Computed values

Task: estimate the HSE06 result for Tl2PbHgCl6 [R3].
Answer: computed band-gap energy 2.8 eV